We ran RPBE//rev-vdW-DF2 on the reaction Ir(C2H4)2(acac)* + O* → Ir(CH3C(O)CC(CH3)O)(C2H4)2* + OH* on Ir(211) (acac: acetylacetonate) and found that its reaction barrier referenced to the separately adsorbed reactants is 1.42 eV.